DFT results

Q: What does DFT (PBEsol) give for Mg2Zn4S3Se3 (P3m1, #156)?
A: The volume is 21.8 Å³ per atom.